Simulation summary

Sb2SSe2 (P-3m1, No. 164) by r2SCAN+D3(BJ) => D_calc 5.452 g/cm^3, average distance from each atom to its closest neighbor 2.799 angstrom, lattice constant a 3.971 angstrom, c-axis length 9.669 angstrom, avg. NN distance at the Sb site (6 neighbors) 2.832 angstrom
HfNiSi2 (Cmcm) by r2SCAN => D_calc 8.550 g/cm^3, average distance from each atom to its closest neighbor 2.343 angstrom, lattice constant a 3.634 angstrom, cell length b 16.57 angstrom, c-axis length 3.785 angstrom, avg. NN distance at the Hf site (14 neighbors) 2.944 angstrom